Calculated properties

At the PBEsol level, LaCuHf2N4 (space group #63) shows an enthalpy of formation of -1.43 eV per atom.
At the HISS level, an ultrathin sheet of TeAsCl (space group #186) (1 layer) shows a calculated energy gap of 2.66 eV.
According to r2SCAN, the (110) CaPdBi surface (space group #216) (11.8 Å film) has an electronic DOS in a window of about ±0.2 eV centered on the Fermi energy of 0.569 states/eV per atom.
According to r2SCAN, Co incorporated on the Ge sublattice (Co_Ge) in L12 Fe3Ge (1 in 8) has an a-axis length of 3.650 Å, an average bond length at the dopant site (12 nearest neighbors) of 2.571 Å and a volumetric strain based on volume per atom of -1.262 %.
At the SOGGA level, Ge substituting for Si (site 3 of 3) in Ca2PtPd3Si4 (space group C222) (1 in 12) (remark: doubtful: it includes the strain energy of another functional's geometry) shows a substitution energy of 0.33 eV.
According to PET-OMat-S (machine-learned potential), Ni incorporated on the Mg sublattice (Ni_Mg) in MgY2N (space group #194) (1 in 8) has a substitution energy of 0.76 eV.
According to r2SCAN, As incorporated on the Al sublattice (As_Al) in fluorite-type AuAl2 (1 in 16) has an a-axis length of 6.027 Å, an average bond length at the dopant site (4 nearest neighbors) of 2.674 Å and a volumetric strain based on volume per atom of 0.807 %.
At the r2SCAN level, the (001) TaPt2 surface (space group #139) (16.8 Å film) shows an average nearest-neighbour interatomic distance of 2.734 Å, a film thickness (nucleus to nucleus) of 15.29 Å and a minimum interatomic distance of 2.714 Å.
At the HSE12 level, the (110) MoPAs surface (space group #12) (11.8 Å film) shows a calculated energy gap of 0.00 eV.
At the r²SCAN+rVV10 level, S incorporated on the O sublattice (S_O) (next to 1 P) in serrabrancaite (H2MnPO5) (1 in 20) (remark: not the ground state) shows a M_tot per cell of 16 μ_B and a maximum local spin moment of 3.514 μ_B.
According to PET-OMAD-S (machine-learned potential), the (10-10) Y4PdAg2Ga surface (space group #166) (7.2 Å film) has a surface formation energy of 1.14 J/m².
According to r2SCAN, S incorporated on the O sublattice (S_O) in tetragonal rutile VO2 (1 in 16) has an a-axis length of 4.817 Å, a length of lattice vector c of 2.881 Å, an average bond length at the dopant site (3 nearest neighbors) of 2.350 Å and a volumetric strain based on volume per atom of 13.06 %.
According to optB88-vdW, neutral In on the W site (In_W) in WInO4 (space group #65) (24-atom cell) (remark: doubtful: the average over energy may be far from the value at the Fermi level itself, and can even change the other way) has an electronic DOS in a window of about ±0.4 eV centered on the Fermi energy of 0.178 states/eV per atom.
At the r²SCAN+D3(BJ)-ATM level, In incorporated on the Zn sublattice (In_Zn) in Sr-hardystonite (Sr2ZnSi2O7) (1 in 4) shows a substitution energy of 2.45 eV.
At the PBEsol level, the (101) Y5GaAl4 surface (space group #123) (10.5 Å film) shows an E_vac − EF of 3.46 eV.
According to HSE06, a neutral Sb vacancy (V_Sb) (4-fold site) in BaAgCuSb2 (space group #129) (30-atom cell, from the pure elements) (remark: doubtful: it includes the strain energy of another functional's geometry) has a formation energy E_f of 0.75 eV.
According to vdW-DF3-opt2, a neutral Nb vacancy (V_Nb) in NbAlC (space group #129) (48-atom cell) has an electronic DOS in a window of about ±0.4 eV centered on the Fermi energy of 0.442 states/eV per atom.
According to r²SCAN+rVV10, the (10-10) ZrNbMn4 surface (space group #164) (8.3 Å film) (remark: doubtful: it includes the strain energy of another functional's geometry) has a surface formation energy of 2.44 J/m².
According to r²SCAN+D3(BJ), the (001) Ag2SeO4 surface (space group #70) (12.5 Å film) has an ionization energy of 6.51 eV.
At the LDA level, the (110) VMn2Zn surface (space group #123) (8.2 Å film) (remark: doubtful) shows a calculated energy gap of 0.00 eV.
According to r²SCAN+rVV10, an ultrathin sheet of SnSi4C3Ge2 (space group #44) (2 layers) has an average nearest-neighbour interatomic distance of 2.025 Å, an out-of-plane distance between the outermost atoms of 28.11 Å and a mean layer spacing of 15.93 Å.
According to r2SCAN, Sb substituting for Mo in WC-type MoN (space group P-6m2) (5.56% Sb) has an a-axis length of 2.880 Å, a length of lattice vector c of 2.883 Å, an average bond length at the dopant site (6 nearest neighbors) of 2.371 Å and a volumetric strain based on volume per atom of 2.783 %.
According to HSE06, In2Al6SnSb7 (space group #5) (close pair) has a calculated maximum gap around the Fermi energy of 1.064 eV and a calculated energy separation between the highest filled and lowest empty states of 0.000 eV.
According to PBEsol, PdPtNiTe6 (space group P312) (remark: doubtful: two programs disagree under PBEsol) has an enthalpy of formation of -0.30 eV per atom.